DFT results

With r2SCAN meta-GGA, we obtain for the recoil ejection of Cl from the surface of Si(100)-(2×1):H surface (initially one H per dimer atom) with HCl added at a coverage of 5.1 nm⁻² (chlorine at the very top of the slab, attached through 1 Cl–Si bond, recoiling perpendicularly outward, 0 K, 1.18 nm² cell) a Cl–Si bond length to the surface before the recoil of 2.04 angstrom and a pre-kick Bader charge of the kicked Cl of -0.73 e.
Calculations on a surface Hf atom (bonded to 4 O and 2 F, and to F of the adsorbate; 0.8 Å below the adsorbate-free surface's top heavy atom) beside reacted NF3 (split into NO (with O from the slab, with no bond to the surface) and 3 × F (on Hf)) on (001) facet of monoclinic-phase HfO2, fluorinated to 7.6 bridging F per nm² (at a coverage of 0.95/nm²) with PBEsol ΔSCF on r2SCAN+rVV10 geometries (remark: its lab check passed, but had no case like this; one of several forms of this termination; the surface is metastable, as it has a lower form; its calibration, in a metal, may not carry over; other products may be lower; less sure for a transition metal in a compound) yield a binding energy E_b of the hafnium 4f7/2 level with respect to the vacuum level of the surface without adsorbates (calibrated to one measured line) of 22.19 eV.
With LC-ωPBE-D3(BJ)/SMD//B3LYP-D4 with no outer waters, we obtain for the aqueous conversion of [Hg(C2H4NO2)2(H2O)2] (distorted octahedral, singlet, ligand bound by 2 amine N and 2 carboxyl O) to [Hg(C2H4NO2)2(H2O)] (seesaw, singlet, ligand bound by 2 amine N and 1 carboxyl O) (balanced by liquid water; ligand, in any protonation state: glycinate) (remark: not checked against measurements) a standard ΔG at 25 °C of -3.9 kJ mol⁻¹.
With harmonic transition-state theory on RPBE//rev-vdW-DF2, we obtain for the H-transfer step from adsorbed CH3CH(CH3)O to the Pt(111) surface, CH3CH(CH3)O* → CH3C(CH3)O* + H* a decadic logarithm of the forward rate coefficient in s⁻¹ at 200 °C of 13.0, a decadic logarithm of the forward rate coefficient in s⁻¹ at 300 °C of 13.1, a decadic logarithm of the forward rate coefficient in s⁻¹ at 400 °C of 13.1 and a lg(k_rev/s⁻¹) at 300 °C, site-normalised, unit coverages of 3.1.